DFT results

r²SCAN+rVV10 run on rhombohedral Bi10Mg9 (R3m) finished: net magnetization = 0.00 μB per atom